DFT results

When the La-Rh-In compound LaRh3In4 (Im-3m) is calculated with LAK (remark: doubtful: the cell and its end members may not have kept one structure), the excess enthalpy over a mechanical mixture of Pm-3m RhIn and Pm-3m LaIn is 524.6 meV/atom.